{"formula": "MgCd2Zn3O6", "sg": "Cm", "case": "+3.6% biaxial strain in the (100) plane, other dimensions held", "xc": "GGA-PBEsol", "hole eff. mass (directional harmonic avg.) [m_e]": 0.336, "average in-plane stress (tensile positive) [GPa]": 8.274}
{"formula": "Mn-Ga-Al-Sn compound Mn2GaAlSn2", "sg": "P4mm, No. 99", "case": "ferromagnetic (001) sheets with alternating magnetization", "xc": "LAK", "remark": "doubtful: it includes the strain energy of another functional's geometry", "energy relative to the FM-initialized state [meV per Mn atom]": -48.19}
{"formula": "InGaN2 (indium gallium nitride)", "sg": "Cm, No. 8", "case": "uniaxial strain ∥ [010]: -1.5%", "xc": "GGA-PBEsol", "remark": "doubtful: the gap is so narrow that the bands may be inverted", "hole eff. mass (directional harmonic avg.) [m_e]": 0.139}
{"formula": "SbBa3", "sg": "Fm-3m, No. 225", "xc": "r2SCAN meta-GGA", "D_calc [g/cc]": 5.410}
{"formula": "Na2PtO2 (sodium platinum oxide)", "sg": "Immm, No. 71", "case": "(001)-plane biaxial strain: +2.4%", "xc": "DFT-LDA", "lowest optical phonon frequency at Γ (imaginary shown as negative) [1/cm]": 140.3}
{"formula": "LiC (lithium carbide)", "sg": "Immm, No. 71", "case": "(100)-plane biaxial strain: -1.5%", "xc": "GGA-PBE", "distance from lithium to the furthest atom in its first coordination sphere [angstrom]": 2.535, "ε⊥ (normal to the (100) plane) [%]": 0.492}
{"formula": "Cu2GeO4", "sg": "I-42m", "xc": "SevenNet-l3i5 (machine-learned potential)", "remark": "doubtful: it relaxed to a cell whose proportions differ from the given one's by over 8%", "bulk modulus K [GPa]": 83}
{"formula": "TiV2NbO8 (titanium vanadium niobium oxide)", "sg": "Cmm2, No. 35", "xc": "LAK", "remark": "doubtful: it includes the strain energy of another functional's geometry", "formation energy [eV/atom]": -2.9}